DFT results

When the Er-Ni-Al compound ErNi3Al9 (space group R32) is calculated with r²SCAN, from the optical spectrum, the plasma frequency of the Drude term is 3.44 eV.